Calculated properties

With GGA-PBE, we obtain for the hafnium tungsten oxide HfWO4 (space group No. 31) a maximum distance from Hf to its first-shell neighbors of 2.132 angstrom.